Crystal	Symmetry	Case	Method	Remark	Result
barium vanadium trisulfide (BaVS<sub>3</sub>)	Pm-3m, no. 221	-	r2SCAN meta-GGA	-	D(E) averaged from about 0.2 eV below to about 0.2 eV above E<sub>F</sub> 0.706 states/eV per atom; degree of spin polarisation around E<sub>F</sub> 89.57 %
BaTiSe3	P63/mmc	+1% uniaxial strain along [0001]	DFT (PBEsol)	doubtful	D(E) averaged from about 0.2 eV below to about 0.2 eV above E<sub>F</sub> 0.350 states/eV per atom
Sr<sub>4</sub>Au<sub>3</sub>Sb (strontium gold antimonide)	I4/mmm, no. 139	-	HSE06 hybrid DFT	-	D(E) averaged from about 0.2 eV below to about 0.2 eV above E<sub>F</sub> 0.499 states/eV per atom; Voigt–Reuss–Hill shear modulus 19.62 GPa; Hill-averaged Young's modulus 50.25 GPa; C<sub>11</sub> 61.67 GPa; C<sub>12</sub> 29.91 GPa; C<sub>13</sub> 23.35 GPa
AlCo<sub>2</sub>GaPd<sub>2</sub>Ti<sub>2</sub>	P-4m2, no. 115	-	HSE03	-	D(E) averaged from about 0.2 eV below to about 0.2 eV above E<sub>F</sub> 0.234 states/eV per atom; degree of spin polarisation around E<sub>F</sub> 59.77 %; largest local magnetic moment (spin contribution) 1.867 μB
intermetallic CuAl<sub>8</sub>	I4/mmm, no. 139	+2% biaxial strain in the (001) plane	DFT (PBEsol)	-	D(E) averaged from about 0.2 eV below to about 0.2 eV above E<sub>F</sub> 0.344 states/eV per atom; half-trace of the in-plane stress tensor (compression negative) 3.193 GPa
dinickel germanide (Ni<sub>2</sub>Ge)	P-62m, no. 189	-	HSE06 hybrid DFT	doubtful: it relaxed to a cell whose proportions differ from the given one's by over 8%	D(E) averaged from about 0.2 eV below to about 0.2 eV above E<sub>F</sub> 0.197 states/eV per atom
Cr<sub>4</sub>CoNiB<sub>4</sub> (chromium cobalt nickel boride)	Pmmm, no. 47	-	DFT (PBEsol)	-	D(E) averaged from about 0.2 eV below to about 0.2 eV above E<sub>F</sub> 0.665 states/eV per atom
CaPdSn2	Cmcm	on the lattice of BaPdSn2	DFT (PBEsol)	-	D(E) averaged from about 0.2 eV below to about 0.2 eV above E<sub>F</sub> 0.492 states/eV per atom